{"formula": "BN", "sg": "F-43m", "case": "Er on B's site", "xc": "r²SCAN", "nearest-neighbor Er-N distance (charge state +1) [Å]": 1.95, "displacement of Er from the lattice site in charge state +1 [Å]": 0.16, "nearest-neighbor Er-N distance (charge state 0) [Å]": 1.95, "displacement of Er from the lattice site in charge state 0 [Å]": 0.03}